First-principles data

Q: What does LAK on r2SCAN geometries give for an O atom (bonded to 3 In; 2.70 Å from the defect) at an O vacancy holding two H (charge 0; as two H on metals; the missing O was bonded to 2 In and 2 Zn; nearest metals In at 2.1 Å, Zn at 2.3 Å, In at 2.4 Å, Zn at 2.6 Å and Zn at 3.7 Å) in amorphous mixed oxide of indium, gallium and zinc in the atomic proportions 5:1:3 (remark: such values missed their lab check; a learned potential made the glass)?
A: The quadrupole coupling C_Q of ¹⁷O is 4.55 MHz.

Q: What does DFT (r2SCAN) give for an O atom (bonded to 1 In and 2 Ga; 2.95 Å from the defect) (the lower in coupling of 2 such) at an O vacancy holding one H (charge +1; as H on metal; the missing O was bonded to 2 In and 1 Ga; nearest metals Ga at 1.9 Å, In at 2.7 Å, Ga at 3.0 Å, Ga at 3.2 Å and In at 3.2 Å) in a-In-Ga-O (cation ratio In:Ga = 1:2) (remark: such values missed their lab check; a learned potential made the glass)?
A: The quadrupole coupling C_Q of ¹⁷O is 4.97 MHz and the field-gradient asymmetry η is 0.69.

Q: What does LAK on r2SCAN geometries give for an O atom (bonded to 1 In and 2 Ga; 2.63 Å from the defect) at interstitial H (charge -1; as H on metal; nearest metals In at 1.7 Å, Ga at 2.7 Å, In at 2.8 Å, Ga at 2.8 Å and Ga at 3.4 Å) in a-In-Ga-O (cation ratio In:Ga = 1:1) (remark: such values missed their lab check; a learned potential made the glass; usually not the lowest form at this charge)?
A: The quadrupole coupling C_Q of ¹⁷O is 4.22 MHz.

Q: What does DFT (r2SCAN) give for an O atom (bonded to 2 Ga; 3.16 Å from the defect) at interstitial H (charge +1; as a hydroxyl; nearest metals Ga at 2.4 Å, Ga at 2.5 Å, Ga at 2.6 Å, Ga at 2.8 Å and Ga at 3.1 Å) in a-In-Ga-O (cation ratio In:Ga = 1:5) (remark: such values missed their lab check; a learned potential made the glass; includes a lasting rearrangement of the glass; the sign means little, as η is near 1)?
A: The quadrupole coupling C_Q of ¹⁷O is -5.33 MHz and the field-gradient asymmetry η is 0.98.

Q: What does HSE06 on r2SCAN geometries give for an O atom (bonded to 1 In and 3 Zn; 3.65 Å from the defect) at an O vacancy (charge +2; the missing O was bonded to 2 In and 2 Zn; nearest metals Zn at 2.3 Å, Zn at 2.3 Å, In at 2.7 Å, In at 3.0 Å and Zn at 3.0 Å) in a-In-Zn-O (cation ratio In:Zn = 1:2) (remark: such values missed their lab check; a learned potential made the glass)?
A: The quadrupole coupling C_Q of ¹⁷O is -2.65 MHz.

Q: What does LAK on r2SCAN geometries give for an O atom (bonded to 1 Ga and 3 Zn; 3.02 Å from the defect) at interstitial H (charge -1; as a hydroxyl; nearest metals Zn at 2.4 Å, Zn at 2.4 Å, Zn at 2.5 Å, Ga at 2.6 Å and Zn at 2.8 Å) in a-Ga-Zn-O (cation ratio Ga:Zn = 1:5) (remark: such values missed their lab check; a learned potential made the glass; metals trap two of the electrons, and in HSE06 such forms are almost never as stable as charge +1)?
A: The quadrupole coupling C_Q of ¹⁷O is 4.54 MHz.

Task: estimate the DFT (r2SCAN) result for an O atom (bonded to 2 Ga and 1 Zn; 2.87 Å from the defect) at an O vacancy holding one H (charge -1; as H on metal; the missing O was bonded to 3 Ga; nearest metals Ga at 1.5 Å, Ga at 2.0 Å, Zn at 2.7 Å, Ga at 2.8 Å and Zn at 3.4 Å) in a-Ga-Zn-O (cation ratio Ga:Zn = 2:1) (remark: such values missed their lab check; a learned potential made the glass; metals trap two of the electrons).
Answer: quadrupole coupling C_Q of ¹⁷O 5.19 MHz and field-gradient asymmetry η 0.05

Task: estimate the HSE06 on r2SCAN geometries result for an O atom (bonded to 1 Ga and 3 Zn; 3.88 Å from the defect) at an O vacancy holding one H (charge +1; as H on metal; the missing O was bonded to 4 Zn; nearest metals Zn at 1.8 Å, Zn at 2.1 Å, Zn at 2.7 Å, Zn at 2.8 Å and Ga at 3.5 Å) in amorphous In-Ga-Zn oxide (In:Ga:Zn = 1:3:6) (remark: such values missed their lab check; a learned potential made the glass).
Answer: quadrupole coupling C_Q of ¹⁷O 3.05 MHz

Task: estimate the r2SCAN with semicore states result for an O atom (bonded to 3 Ga at 1.85 to 1.99 Å) in amorphous mixed oxide of indium, gallium and zinc in the atomic proportions 1:4:1 (defect-free, quenched sample 5) (remark: such values missed their lab check; a learned potential made the glass).
Answer: quadrupole coupling C_Q of ¹⁷O 4.81 MHz

Q: What does r2SCAN with semicore states give for an O atom (bonded to 1 Ga and 2 Zn at 1.84 to 1.99 Å) in amorphous mixed oxide of indium, gallium and zinc in the atomic proportions 2:1:2 (defect-free, quenched sample 6) (remark: such values missed their lab check; a learned potential made the glass)?
A: The quadrupole coupling C_Q of ¹⁷O is 3.74 MHz.

Task: estimate the LAK on r2SCAN geometries result for an O atom (bonded to 3 In and 1 Zn at 2.09 to 2.47 Å) in a-In-Zn-O (cation ratio In:Zn = 2:1) (defect-free, quenched sample 3) (remark: such values missed their lab check; a learned potential made the glass).
Answer: quadrupole coupling C_Q of ¹⁷O 1.90 MHz

Task: estimate the r2SCAN with semicore states result for an O atom (bonded to 4 In at 2.16 to 2.31 Å) in a-In-Ga-O (cation ratio In:Ga = 2:1) (defect-free, quenched sample 3) (remark: such values missed their lab check; a learned potential made the glass).
Answer: quadrupole coupling C_Q of ¹⁷O -2.49 MHz

Q: What does HSE06 on r2SCAN geometries give for an O atom (bonded to 3 In and 1 Zn; 2.54 Å from the defect) at an O vacancy holding one H (charge -1; as H on metal; the missing O was bonded to 2 In and 1 Ga; nearest metals Ga at 1.7 Å, In at 1.8 Å, In at 2.2 Å, Ga at 3.1 Å and Ga at 3.4 Å) in amorphous mixed oxide of indium, gallium and zinc in the atomic proportions 3:2:1 (remark: such values missed their lab check; a learned potential made the glass; it may ionize in a larger cell; metals trap two of the electrons, and in HSE06 such forms are almost never as stable as charge +1)?
A: The quadrupole coupling C_Q of ¹⁷O is -1.28 MHz.

Task: estimate the HSE06 on r2SCAN geometries result for an O atom (bonded to 1 In, 1 Ga and 1 Zn; 3.99 Å from the defect) at an O vacancy holding one H (charge -1; as H on metal; the missing O was bonded to 2 In, 1 Ga and 1 Zn; nearest metals In at 1.8 Å, Zn at 1.9 Å, Ga at 2.3 Å, In at 2.6 Å and Zn at 3.0 Å) in amorphous InGaZnO4 (remark: such values missed their lab check; a learned potential made the glass; it may ionize in a larger cell; metals trap two of the electrons, and in HSE06 such forms are almost never as stable as charge +1).
Answer: quadrupole coupling C_Q of ¹⁷O 4.50 MHz

Task: estimate the LAK on r2SCAN geometries result for an O atom (bonded to 4 In; 3.52 Å from the defect) at interstitial H (charge -1; as a hydroxyl; nearest metals Ga at 2.6 Å, Ga at 2.7 Å, In at 2.7 Å, In at 2.8 Å and In at 3.2 Å) in amorphous mixed oxide of indium, gallium and zinc in the atomic proportions 3:1:1 (remark: such values missed their lab check; a learned potential made the glass; metals trap two of the electrons, and in HSE06 such forms are almost never as stable as charge +1).
Answer: quadrupole coupling C_Q of ¹⁷O 2.53 MHz

Task: estimate the LAK on r2SCAN geometries result for an O atom (bonded to 3 In and 1 Zn; 2.93 Å from the defect) at an O vacancy holding two H (charge +2; as one H on metal and a hydroxyl; the missing O was bonded to 3 In; nearest metals In at 2.0 Å, In at 2.3 Å, In at 2.7 Å, Zn at 2.8 Å and In at 3.5 Å) in a-In-Zn-O (cation ratio In:Zn = 5:1) (remark: such values missed their lab check; a learned potential made the glass).
Answer: quadrupole coupling C_Q of ¹⁷O 1.05 MHz

Q: What does HSE06 on r2SCAN geometries give for an O atom (bonded to 3 In; 3.83 Å from the defect) at two interstitial H from a split H2 (charge 0; as one H on metal and a hydroxyl; the metals nearest to either H are In at 1.9 Å, In at 2.1 Å, In at 2.6 Å, In at 2.6 Å and In at 3.1 Å) in amorphous In2O3 (remark: such values missed their lab check; a learned potential made the glass; includes a lasting rearrangement of the glass)?
A: The quadrupole coupling C_Q of ¹⁷O is 3.21 MHz.

Q: What does DFT (r2SCAN) give for an O atom (bonded to 2 Ga and 2 Zn; 3.88 Å from the defect) at interstitial H (charge +1; as a hydroxyl; nearest metals Ga at 2.3 Å, Ga at 2.4 Å, Zn at 2.5 Å, Zn at 2.9 Å and Ga at 3.1 Å) in amorphous mixed oxide of indium, gallium and zinc in the atomic proportions 1:3:2 (remark: such values missed their lab check; a learned potential made the glass; includes a lasting rearrangement of the glass)?
A: The quadrupole coupling C_Q of ¹⁷O is 3.08 MHz and the field-gradient asymmetry η is 0.24.

Task: estimate the HSE06 on r2SCAN geometries result for an O atom (bonded to 2 In and 1 Ga; 3.26 Å from the defect) at interstitial H (charge +1; as a hydroxyl; nearest metals In at 2.5 Å, In at 2.7 Å, In at 2.9 Å, In at 3.2 Å and In at 3.3 Å) in a-In-Ga-O (cation ratio In:Ga = 3:1) (remark: such values missed their lab check; a learned potential made the glass).
Answer: quadrupole coupling C_Q of ¹⁷O 4.68 MHz

Task: estimate the LAK on r2SCAN geometries result for an O atom (bonded to 3 Ga; 2.63 Å from the defect) at an O vacancy (charge 0; the missing O was bonded to 3 Ga; nearest metals Ga at 1.4 Å, Ga at 1.6 Å, Ga at 2.6 Å, Ga at 3.3 Å and Ga at 3.3 Å) in amorphous Ga-Zn oxide (Ga:Zn = 5:1) (remark: such values missed their lab check; a learned potential made the glass; includes a lasting rearrangement of the glass).
Answer: quadrupole coupling C_Q of ¹⁷O 5.41 MHz

Task: estimate the LAK on r2SCAN geometries result for an O atom (bonded to 2 In and 1 Ga; to 3 In and 1 Ga without the defect; 2.91 Å from the defect) at interstitial H (charge +1; as a hydroxyl; nearest metals Ga at 2.6 Å, Zn at 2.6 Å, In at 2.7 Å, In at 2.7 Å and In at 2.7 Å) in amorphous mixed oxide of indium, gallium and zinc in the atomic proportions 2:3:1 (remark: such values missed their lab check; a learned potential made the glass; the structure isn't a minimum in HSE06; includes a lasting rearrangement of the glass).
Answer: quadrupole coupling C_Q of ¹⁷O 3.20 MHz

Q: What does LAK on r2SCAN geometries give for an O atom (bonded to 1 In, 1 Ga and 1 Zn; 2.86 Å from the defect) at an O vacancy holding one H (charge -1; as H on metal; the missing O was bonded to 1 In and 3 Zn; nearest metals Zn at 1.7 Å, Zn at 1.9 Å, Zn at 2.0 Å, In at 2.4 Å and Zn at 3.6 Å) in amorphous In-Ga-Zn oxide (In:Ga:Zn = 1:1:4) (remark: such values missed their lab check; a learned potential made the glass; it may ionize in a larger cell; metals trap two of the electrons, and in HSE06 such forms are almost never as stable as charge +1; includes a lasting rearrangement of the glass)?
A: The quadrupole coupling C_Q of ¹⁷O is 4.29 MHz.

Q: What does HSE06 on r2SCAN geometries give for an O atom (bonded to 1 Ga and 3 Zn; 2.51 Å from the defect) at an O vacancy (charge 0; the missing O was bonded to 1 Ga and 3 Zn; nearest metals Zn at 1.4 Å, Ga at 1.7 Å, Zn at 1.9 Å, Zn at 2.4 Å and Zn at 3.4 Å) in amorphous Ga-Zn oxide (Ga:Zn = 1:2) (remark: such values missed their lab check; a learned potential made the glass; the sign means little, as η is near 1)?
A: The quadrupole coupling C_Q of ¹⁷O is -2.19 MHz.

Q: What does DFT (r2SCAN) give for an O atom (bonded to 4 Zn; 2.65 Å from the defect) at interstitial H (charge -1; as a hydroxyl; nearest metals Zn at 2.4 Å, Zn at 2.4 Å, Zn at 2.6 Å, Zn at 2.8 Å and In at 2.9 Å) in a-In-Zn-O (cation ratio In:Zn = 1:5) (remark: such values missed their lab check; a learned potential made the glass; it may ionize in a larger cell; metals trap two of the electrons, and in HSE06 such forms are almost never as stable as charge +1)?
A: The quadrupole coupling C_Q of ¹⁷O is -3.33 MHz and the field-gradient asymmetry η is 0.65.